Calculated properties

formula; space group; functional; formation energy referenced to the Fm-3m phases of Mg2Pb and Mg2Si [meV atom⁻¹]
Mg8Pb3Si; Pm-3m; LDA; 14.26